DFT results

| Crystal | Symmetry | Case | Functional | Remark | Result |
|---|---|---|---|---|---|
| rhombohedral ZnInGaO<sub>4</sub> | R3m | substitutional Ca impurity at the Ga site, ordered approximant, 1e20 defects/cc, each with charge -1, excl. free-carrier scattering, directional avg. | PBEsol (partly with r²SCAN force constants) + T-matrix and Boltzmann transport | the same calculation in r2SCAN missed its lab check on dopants that give free carriers; the defect's scattering is probably a little low; the real, disordered material conducts heat much less well | κ<sub>ph</sub> at T = 200 K 34.5 W m⁻¹ K⁻¹; κ<sub>ph</sub> at T = 400 K 14.9 W m⁻¹ K⁻¹; κ<sub>ph</sub> at T = 600 K 9.48 W m⁻¹ K⁻¹ |
| alpha-Al2O3 | R-3c | interstitial N, charge +2, spin 1/2, about C1 symmetry, nucleus: Al with 6 O at 1.79 to 2.13 Å, 2.91 Å from the atom with the most spin | PBEsol on HSE06 geometries | a lower, rearranged state exists; the isotropic part lacks core polarization | isotropic hyperfine parameter a for ²⁷Al 16.9 MHz; ²⁷Al anisotropic hyperfine constant b (A∥ = a + 2b) 1.93 MHz |
| Si(100)-(2×1), with one H on each dimer atom | - | etch step (*Si)Si(OH)3 + H2O(g) → *SiH + Si(OH)4(g) (H2O breaking the last Si-Si back bond; once the site has reacted with 2 H2O), 1.18 nm² cell | ωB97M-V//r²SCAN+rVV10 with a CCSD(T) cluster correction | not checked against measurements | binding energy of the reactant on the surface before reaction (negative if bound) -0.42 eV; reaction energy at infinite separation of both reactants and products -1.10 eV; ΔE<sub>rxn</sub> (separated reactants → adsorbed products, before desorption) -1.49 eV; reaction energy of the product desorption step 0.39 eV |
| an As dangling bond (backed by one As, one Ga and one In) near the interface of Al2O3 on As-terminated In0.5Ga0.5As(001) | - | 1.4 Å into the In0.5Ga0.5As from interface 2, the lower As-terminated (001) face of In0.5Ga0.5As against Al2O3, total charge 0, reaction: among the atoms of As• + HCl, a step that breaks As-H and forms As-H | HSE06 + transition-state theory with a kT/h prefactor | one path at one site in one model; a more direct path may be much lower; the dangling bond's spin starts on another atom; not checked against measurements | log10 of the ZPE-corrected forward rate constant in s⁻¹ at 125 °C -6.1; log10 of the ZPE-corrected forward rate constant in s⁻¹ at 400 °C 1.9; log10 of the ZPE-corrected reverse rate constant in s⁻¹ at 125 °C -7.0; log10 of the ZPE-corrected reverse rate constant in s⁻¹ at 400 °C 1.4 |
| P21/c HfO<sub>2</sub> with 3.12% of the cations replaced by Al and 3.12% by V | - | cell and ions relaxed to zero stress, single Hf<sub>30</sub>AlVO<sub>64</sub> SQS cell | DFT-LDA | - | mean static dielectric constant at fixed strain 18.6; ε<sub>min</sub>^S (static, smallest principal value) 14.9; middle principal static relative permittivity at fixed strain 19.5; largest principal low-frequency dielectric constant, clamped (fixed strain) 21.4 |
| Al-doped polar orthorhombic HfO<sub>2</sub> (Pca2₁) with Al on 6.25% of cation sites and charge-compensating vacancies on 1.56% of O sites | - | (001) thin film under +1% biaxial strain, one quasirandom Hf<sub>30</sub>Al<sub>2</sub>O<sub>63</sub> supercell | DFT (PBEsol) | not checked against measurements | a-axis length 5.271 Å; unit-cell parameter b 5.048 Å; c-axis length 5.003 Å |
| CH<sub>3</sub>I* dissociation to CH<sub>3</sub>* + I* over ε-TaN(10-11) with N termination | - | - | r²SCAN+rVV10//rev-vdW-DF2 | not checked against measurements | reaction energy with each species adsorbed separately -2.38 eV |
| subsurface interstitial N under the W(110) surface | - | the most weakly bound atom of an adsorbed layer of 5.3 N atoms/nm² (3 per cell), with the others left on the surface, most stable site 2.15 to 4.3 Å deep | RPBE on rescaled rev-vdW-DF2 geometries | the same calculation in rev-vdW-DF2 missed its lab check on pure metals | energy relative to adsorbed N 2.90 eV |
| clean ruthenium (0001) surface | - | reaction Ru(tmm)(CO)3 → Ru(tmm)(CO)3* (between the inhibitors; Ru(tmm)(CO)3 = tricarbonyl(trimethylenemethane)ruthenium) at a full inhibitor layer of acetylacetone (enol) (bound by Hacac → C5H7O2* + ½ H2; 2.5 per nm²), less one molecule per cell,, 1.57 nm² surface unit cell, gas-phase pressure of 10 Pa | transition-state theory on optB88-vdW//r²SCAN+rVV10 | not checked against measurements; from a constrained structure, not a true saddle; the top may be a constrained point on the way into the layer; with estimated vibrations | base-10 logarithm of the per-site net rate in s⁻¹ at 150 °C, assuming no competing reactions 4.1; base-10 logarithm of the per-site net rate in s⁻¹ at 250 °C, assuming no competing reactions 3.7; base-10 logarithm of the per-site net rate in s⁻¹ at 350 °C, assuming no competing reactions 2.9 |
| clean GaAs(111)B-2×2 | - | reaction AsH3(g) → AsH2* + H* (dissociative adsorption) at two atoms of one trimer (bare As and bare As), 1.66 nm² cell | r²SCAN+rVV10 | - | ZPE correction to the activation barrier, relative to the adsorbed state -0.06 eV; ΔZPE of the transition state relative to the separated reactants -0.04 eV; ΔE<sub>ZPE</sub> of adsorption, prior to reaction 0.03 eV; zero-point vibrational contribution to the energy of reaction, with the separated reactants as the zero of energy and the product as the final state 0.03 eV |
| the aqueous cleavage of the Si-N bond of Si(OH)3-NHSi(CH3)3 (a cluster model of SiCN) by HF2⁻ | - | 3 further explicit waters, etchant at 1 mol/L, associative path | ωB97M-V/C-PCM//B3LYP-D4 | this method missed its lab check | Gibbs free energy of association of the separated reactants into the reactant complex at 25 °C 24.2 kJ/mol; Gibbs energy of activation Δ‡G for TS1 measured from the isolated reactants (formation of the Si-F bond, 25 °C) 55.6 kJ/mol; G(adduct intermediate) − G(separated reactants) at 25 °C 7.4 kJ/mol; free energy of the second transition state (Si–N bond breaking) relative to the isolated reactants at 25 °C 16.9 kJ/mol; ΔG<sub>PC</sub> relative to isolated reactants (T = 25 °C) -13.9 kJ/mol |
| hydroxylated α-cristobalite SiO<sub>2</sub>(101) with 4.9 single silanols per nm² | - | reaction O-Hf(NEtMe)3* + H2Se → O-Hf(NEtMe)2(SeH)* + HNEtMe (co-reactant's ligand exchange; following O-H* + Hf(NEtMe)4 → O-Hf(NEtMe)3* + HNEtMe; the grafted Hf is bonded to one O and one OH of the surface), 1.63 nm² surface cell | transition-state theory on rev-vdW-DF2//r²SCAN+rVV10 | r2SCAN+rVV10 missed its lab check on barriers; a lower path may exist | log10 of the surface reaction rate constant in s⁻¹, starting from the adsorbed state, at 300 °C 7.2; log10 of the surface reaction rate constant in s⁻¹, starting from the adsorbed state, at 400 °C 8.0 |